First-principles data

formula	space group	method	formation energy from the elements [eV atom⁻¹]
Ba2Au5SbAs2	P-4m2	PET-OMat-S (machine-learned potential)	-0.46